First-principles data

According to ωB97M-V/SMD//B3LYP-D4, H3PO4-assisted hydrolysis of the Si–H bond of the silicon cluster model SiH(SiH3)2-H in aqueous solution (3 additional explicit water molecules, 1 M etchant, direct pathway without adduct formation) (remark: this method missed its lab check) has a maximum Gibbs energy rise from the reactants or any minimum to a later transition state at 25 °C of 133.8 kJ mol⁻¹, a log10 of the pseudo-first-order Eyring rate constant per bond in s⁻¹ at 25 °C and 1 mol/L etchant of -10.7 and a log_10 of the second-order transition-state theory rate constant per bond in M⁻¹ s⁻¹ (25 °C, dilute limit) of -10.7. According to ωB97M-V//ωB97X-D3(BJ), the polar dissociation of an isolated Ge(SH)4 molecule to Ge(SH)3⁺ and SH⁻ by electron impact (remark: not checked against measurements) has a 0 K thermochemical limit for the reaction of 7.80 eV. At the r2SCAN+rVV10//rev-vdW-DF2 level, the decomposition of chemisorbed or physisorbed AlBrCl2 to surface-bound AlCl2 and Br on Al/Sc-terminated Al3Sc(111) (remark: the same calculation in rev-vdW-DF2 missed its lab check) shows an E_TS − E_IS, with the adsorbed reactant as initial state of 0.12 eV and a transition-state energy referenced to the vapor-phase reactant of -1.89 eV. At the HSE level, the point defect Ag_Ga in monoclinic Ga2O3 (Ga site, CN = 6 (O), d_avg = 2.00 Å, M = 1 μB (q = +1), 2 μB (q = 0)) (remark: such values missed their lab check) shows an emission linewidth at 0 K for electron capture by the +1 charge state of 0.58 eV. At the HSE06 on r2SCAN geometries level, an O atom (bonded to 2 Ga and 2 Zn; 3.06 Å from the defect) at interstitial H (charge -1; as a hydroxyl; nearest metals Ga at 2.3 Å, Ga at 2.4 Å, Zn at 2.6 Å, Zn at 2.6 Å and Zn at 2.6 Å) in amorphous indium gallium zinc oxide with an atomic ratio of In:Ga:Zn = 2:1:1 (remark: such values missed their lab check; a learned potential made the glass; it may ionize in a larger cell; metals trap two of the electrons, and in HSE06 such forms are almost never as stable as charge +1) shows a ¹⁷O quadrupolar coupling constant C_Q of 2.38 MHz. According to ωB97M-V//PBE0-D3(BJ), the gas-phase reaction Ge(NMe2)4 → GeH(NMe2)3 + MeN=CH2 (remark: not checked against measurements) has a one-step activation enthalpy at 298 K of 309.6 kJ mol⁻¹, a ΔG‡ (298 K, 1 bar), one step of 307 kJ mol⁻¹, a ΔG‡ (500 K, 1 bar), one step of 305 kJ mol⁻¹ and a ΔG‡ (700 K, 1 bar), one step of 302 kJ mol⁻¹. According to B3LYP-D4/C-PCM, the second intermediate in the aqueous cleavage of the Si-Si bond of Si(OH)F-Si on an edge of a ten-atom cage cut from silicon and capped with H, as on a (100) face (a cluster model of silicon) by F⁻ (3 further explicit waters, etchant at 1 mol/L, associative path; at this point: with the bond broken and a new group on the center) has a Si–Si distance to the leaving group of 4.004 Å. According to CCSD(T)//ωB97X-D3(BJ), the gas-phase dissociative electron attachment e⁻ + TaH4 → TaH3⁻ + H (remark: not checked against measurements) has a 0 K thermochemical limit for the reaction of 2.14 eV. According to HSE06 on r2SCAN+rVV10 geometries, w-Al0.67Sc0.33N:(Ti,C) with Ti substituting 4.17% of cations and C substituting 4.17% of anions (zero pressure, single Al30Sc16Ti2C2N46 SQS realization, uniform (no nucleation or domain walls) switching through the layered hexagonal structure) (remark: not checked against measurements) has a ferroelectric switching barrier of 71.0 meV per formula unit. According to HSE06-D3(BJ)//r2SCAN+rVV10, the reaction O-H* + Hf(MeCp)2Me(OMe) → O-Hf(MeCp)2Me* + MeOH (Hf(MeCp)2Me(OMe) = methoxo(methyl)bis(methylcyclopentadienyl)hafnium) at a full inhibitor layer of (dimethylamino)trimethylsilane (bound by SiMe3(NMe2) + H* → SiC3H9* + C2H7N; 2.5 per nm²) on amorphous HfO2 surface with an OH density of 6.7 nm⁻² (surface cell area 1.19 nm²) (remark: not checked against measurements; a surface atom is drawn up, over an unknown barrier; one patch of a glass that a learned potential made) has an energy change of reaction from isolated reactants to adsorbed products of 1.28 eV and a reaction energy including product desorption, relative to the separated reactants of 1.10 eV. According to ωB97M-V/C-PCM//B3LYP-D4, the aqueous cleavage of the Si-Si bond of Si(OH)3-SiH2OH (a cluster model of silicon) by F⁻ (3 further explicit waters, etchant at 1 mol/L, associative path) (remark: this method missed its lab check) has a Gibbs free energy of the product complex relative to the separated reactants at 25 °C of -126.2 kJ mol⁻¹. According to HSE, Ge-site Er in ordered Ge0.25Si0.75 [P-4m2] (alloy with an ordered atomic arrangement) (remark: may be too deep; this method missed its lab check; 4f levels left out) has a (0/1-) CTL above the VBM of 0.34 eV and a (0/1-) CTL below the CBM of 0.58 eV.